Simulation summary

Formula, Symmetry, System, Method, Remark, Result
In₄Ga₃AlAs₈, P4̄m2, -, GGA-PBEsol, -, volume per atom 25.4 Å³ per atom
C4H5N3O5, P-1, -1.2% biaxial strain in the (001) plane, HSE06+D3(BJ), doubtful, directionally averaged hole effective mass (harmonic mean) 3.953 m₀
potassium antimony hexafluoride, Fm3̄m, "+1.5% uniaxial strain along [001], other dimensions held", GGA-PBEsol, -, ε_∞ (isotropic average) 1.653; polarization-averaged long-wavelength refractive index 1.286; extraordinary minus ordinary refractive index -0.002
cerium disilicide, I4₁/amd, -, r²SCAN, -, density of states N(E) averaged over approximately E_F ± 0.2 eV 1.498 states/eV per atom